Computed values

a bilayer of α-In2Se3-type In2S3 (fourfold side down) on α-In2Se3-type In2S3 (fourfold side up) in AcBbA AbBcA stacking, at +4% biaxial strain, sites lettered from the bottom, anions in capitals by r2SCAN+rVV10 (remark: not checked against measurements) → bilayer energy minus that of the AcBbA BcCaB stacking order 115.22 meV per unit cell, perpendicular distance between facing atomic planes of neighbouring layers 3.853 Å